Crystal  Functional  Remark  Cross-layer diffusion barrier from the global-minimum site [eV]
single Zr atom on freestanding pristine monolayer 1T-PtS2  RPBE on r2SCAN+rVV10 geometries  not checked against measurements  2.79